First-principles data

| crystal | symmetry | functional | shear modulus μ [GPa] | tensile modulus [GPa] |
|---|---|---|---|---|
| NiPd3O8 | P4332 | r2SCAN | 53 | 134 |
| Mg2ZnGa4 | I4/mmm | r2SCAN | 28 | 74 |